We ran r2SCAN on ZrCoSi (P4/nmm) and found that its lattice constant a is 3.738 Å and its lattice constant c is 6.399 Å. When Ag substituting for Cu in RuCu2Al6 (P-3m1) (1 in 8) is calculated with r2SCAN, the lattice constant a is 4.047 Å, the lattice constant c is 10.34 Å, the mean distance from the doped site to its 8 nearest neighbours is 2.635 Å and the change in volume per atom is 1.362 %. When In_Pd in La2Pd2O5 (P42/m, no. 84) (1 out of 8) is calculated with HSE06, the substitution energy is 0.02 eV. When a (001)-oriented surface of ScIrGa (Pnma, no. 62) (3.7 Å thick film) is calculated with HSE06 (remark: doubtful: it includes the strain energy of another functional's geometry), the surface energy is 1.59 J/m². When the (110) surface of ScAgZn2 (Fm-3m) (9.0 Å film) is calculated with LDA (remark: doubtful: it includes the strain energy of another functional's geometry), the surface energy is 1.56 J/m². When Sn_V in A15 V3Pd (1 out of 24) is calculated with SCAN+rVV10 (remark: doubtful: it includes the strain energy of another functional's geometry), the substitution energy is 0.09 eV. When Cu substituting for Mn in Ca2MnSe3 (Cmcm) (1 in 6) is calculated with AK13, the net spin moment of the cell is 24 μB and the largest spin moment on one atom is 4.358 μB. When YbPt2 (Fd-3m) is calculated with v2-sregTM, the density of states within about 0.4 eV of the Fermi level is 0.588 states/eV per atom. When a (100)-oriented surface of CaPtAl (P4/nmm, no. 129) (10.5 Å thick film) is calculated with PBEsol, the surface energy is 1.16 J/m². When Ca2MgV2O8 (R-3m) is calculated with MN12-SX, the calculated band gap is 5.33 eV. We ran SG4 on Be6NiZn (R-3m) and found that its density of states within about 0.2 eV of the Fermi level is 0.193 states/eV per atom. When Ta3NbS8 (R-3m, no. 166) is calculated with HSE06+D3(BJ), the calculated band gap is 0.00 eV. We ran HISS on neutral V_Zn (site 2 of 3) in Ba4PdZn3 (Pmm2, no. 25) (periodic cell with 32 atoms) and found that its density of states within about 0.4 eV of the Fermi level is 0.713 states/eV per atom. We ran r2SCAN on neutral V_N (site 6 of 8) in Y2Sc5InN8 (R3m, no. 160) (periodic cell with 48 atoms) and found that its mean outward shift of the defect site's first shell of neighbours is 0.063 Å and its largest shift of a host atom is 0.141 Å. We ran r2SCAN on TiMo2NbC4 (P-1) and found that its density of states within about 0.4 eV of the Fermi level is 0.290 states/eV per atom. We ran PBEsol on NaBa3Ta2O9 (P-3m1, no. 164) and found that its lattice constant a is 5.844 Å and its lattice constant c is 7.277 Å.